Computed values

| Formula | Symmetry | Case | Theory | Remark | Formation energy E$_{f}$ of the defect with charge +1 for a Fermi level at the top of the valence band [eV] |
|---|---|---|---|---|---|
| ordered Hf$_{0.5}$Zr$_{0.5}$O$_{2}$ | P-1, triclinic | Gd dopant on a Hf site, an ordered alloy, with the pure elements as reservoirs | DFT-HSE06 | a hybrid suits this metal reservoir poorly; the guest's 4f shell is frozen; not checked against measurements | 2.46 |